r2SCAN gives orthorhombic Ra2Au (No. 58) a states at the Fermi level per eV per atom of its element (Ra 6d) of 0.78 and a states at the Fermi level per eV per atom of its element (Au 5d) of 0.023.
r2SCAN gives orthorhombic Zr3SnS (No. 62) a states at the Fermi level per eV per atom of its element (Zr 4d) of 0.58, a states at the Fermi level per eV per atom of its element (Sn 5s) of 0.007, a states at the Fermi level per eV per atom of its element (Sn 5p) of 0.074 and a states at the Fermi level per eV per atom of its element (S 3p) of 0.054.
r2SCAN gives monoclinic Mo6Fe3PtN2 (No. 4) a states at the Fermi level per eV per atom of its element (Mo 4d) of 0.56, a states at the Fermi level per eV per atom of its element (Fe 3d) of 0.78, a states at the Fermi level per eV per atom of its element (Pt 5d) of 0.26 and a states at the Fermi level per eV per atom of its element (N 2p) of 0.069.
r2SCAN gives orthorhombic Mn2FeGe3 (No. 65) a states at the Fermi level per eV per atom of its element (Mn 3d) of 0.51, a states at the Fermi level per eV per atom of its element (Fe 3d) of 0.46, a states at the Fermi level per eV per atom of its element (Ge 4s) of 0.033 and a states at the Fermi level per eV per atom of its element (Ge 4p) of 0.20.
r2SCAN predicts that Ta5Si3N (P63/mcm) has a states at the Fermi level per eV per atom of its element (Ta 5d) of 0.49, a states at the Fermi level per eV per atom of its element (Si 3p) of 0.067 and a states at the Fermi level per eV per atom of its element (N 2p) of 0.082.
r2SCAN predicts that orthorhombic Y4Ni2C5 (No. 25) has a states at the Fermi level per eV per atom of its element (Y 4d) of 0.32, a states at the Fermi level per eV per atom of its element (Ni 3d) of 0.20 and a states at the Fermi level per eV per atom of its element (C 2p) of 0.15.
r2SCAN predicts that orthorhombic Sc5Ge2Te2 (No. 64) has a states at the Fermi level per eV per atom of its element (Sc 3d) of 1.04, a states at the Fermi level per eV per atom of its element (Ge 4s) of 0.006, a states at the Fermi level per eV per atom of its element (Ge 4p) of 0.084, a states at the Fermi level per eV per atom of its element (Te 5s) of 0.008 and a states at the Fermi level per eV per atom of its element (Te 5p) of 0.044.
r²SCAN+rVV10 predicts that Pd2TiTe3 (P21/m) has a states at the Fermi level per eV per atom of its element (Pd 4d) of 0.57, a states at the Fermi level per eV per atom of its element (Ti 3d) of 0.77, a states at the Fermi level per eV per atom of its element (Te 5s) of 0.010 and a states at the Fermi level per eV per atom of its element (Te 5p) of 0.66.
r2SCAN predicts that tetragonal Ba2AgZn4Si3 (No. 115) has a states at the Fermi level per eV per atom of its element (Ba 5d) of 0.56, a states at the Fermi level per eV per atom of its element (Ag 4d) of 0.027, a states at the Fermi level per eV per atom of its element (Zn 3d) of 0.008 and a states at the Fermi level per eV per atom of its element (Si 3p) of 0.25.
r2SCAN gives orthorhombic Mg5PdPt6 (No. 71) a states at the Fermi level per eV per atom of its element (Pd 4d) of 0.44 and a states at the Fermi level per eV per atom of its element (Pt 5d) of 0.26.
r²SCAN+rVV10 gives half-Heusler LaPtBi a states at the Fermi level per eV per atom of its element (La 5d) of 0.008, a states at the Fermi level per eV per atom of its element (La 4f) of 0.001, a states at the Fermi level per eV per atom of its element (Pt 5d) of 0.001, a states at the Fermi level per eV per atom of its element (Bi 6s) of 0.00 and a states at the Fermi level per eV per atom of its element (Bi 6p) of 0.004.
r2SCAN predicts that tetragonal Ru3AlSi2 (No. 123) has a states at the Fermi level per eV per atom of its element (Ru 4d) of 0.30, a states at the Fermi level per eV per atom of its element (Al 3p) of 0.097 and a states at the Fermi level per eV per atom of its element (Si 3p) of 0.083.